Computed values

Crystal; System; Theory; Remark; ΔE_a,app (covered − clean), with gas-phase reference states [eV]
HCHO* → CH₂* + O* on Ru(0001) precovered with 1.3 hfac nm⁻²; 1.59 nm² cell, hfac: hexafluoroacetylacetonate; r2SCAN+rVV10//rev-vdW-DF2; "the same calculation in rev-vdW-DF2 missed its lab check on clean surfaces' barriers; the clean surface's cell may differ in width"; -0.02
the reaction CH3CH2I* → CH2CH2I* + H* on Rh(111) precovered with 1.9 (MeCp) per nm²; 1.57 nm² cell; optB88-vdW//rev-vdW-DF2; "the same calculation in rev-vdW-DF2 missed its lab check on clean surfaces' barriers; only an estimate, as no saddle converged; a reactant or product has no intact minimum; the clean surface's cell may differ in width; further bonds break past the saddle"; 0.99
MoBr₄(a) → MoBr₃(a) + Br(a) on the Mo(110) surface with a preadsorbed hydrogen density of 10.7 atoms/nm²; periodic surface cell of 1.12 square nanometres; rev-vdW-DF2; "this method missed its lab check on clean surfaces' barriers; the clean surface's value is doubtful"; 2.01
the reaction Ir(Me-amd)(CO)2* → Ir(CH3NC(CH3)NCH2)(CO)2* + H* on Ir(111) precovered with 6.2 CN per nm²; 1.61 nm² cell, Me-amd: N,N'-dimethylacetamidinate; rev-vdW-DF2; "this method missed its lab check on clean surfaces' barriers; the layer rearranges into a higher form than its reference, and a lower one may exist; the search may have missed a lower arrangement of the layer; it binds differently on the clean surface; the clean surface's cell may differ in width; the top lies below the separated reactants or products"; 0.08
Si₂Cl₆* → 2 SiCl₃* over I-covered, Si-terminated NbSi₂(101̄2) at an I density of 5.2 nm⁻²; periodic surface cell of 1.53 square nanometres; rev-vdW-DF2; "this method missed its lab check on clean surfaces' barriers; the clean surface's value is doubtful; only an estimate, as no saddle converged; it binds differently on the clean surface"; 1.35
the reaction Al(C2H5)3* → Al(C2H5)2* + C2H5* on Al/Sc-terminated Al3Sc(111) precovered with 6.9 Br per nm²; 1.16 nm² cell; optB88-vdW//rev-vdW-DF2; "the same calculation in rev-vdW-DF2 missed its lab check on clean surfaces' barriers; it binds differently on the clean surface"; 1.52
decomposition of SiH₂I₂* to SiHI₂* + H* over silicon-terminated CoSi₂(111) with preadsorbed iodine (6.3 atoms/nm²); periodic surface cell of 1.12 square nanometres; optB88-vdW//rev-vdW-DF2; "the same calculation in rev-vdW-DF2 missed its lab check on clean surfaces' barriers; the layer has a lower arrangement that the search missed; the clean surface's value is doubtful"; 0.67
the reaction Si2Cl6* → 2 SiCl3* on Si-terminated C54-TiSi2(111) precovered with 3.7 CH3CH(CH3)O per nm²; 1.36 nm² cell; rev-vdW-DF2; "this method missed its lab check on clean surfaces' barriers; the barrier may be too high, as the path starts above the reactants' lowest state; the surface itself rearranges; the layer rearranges into a higher form than its reference, and a lower one may exist; only an estimate, as no saddle converged; the clean surface's value is doubtful"; 0.96
SiH₂I₂* → SiHI₂* + H* on Si-terminated PtSi(011) (b < a < c) with 5.1 F nm⁻² preadsorbed; periodic surface cell of 1.58 square nanometres; optB88-vdW//rev-vdW-DF2; "the same calculation in rev-vdW-DF2 missed its lab check on clean surfaces' barriers; it binds differently on the clean surface"; 0.16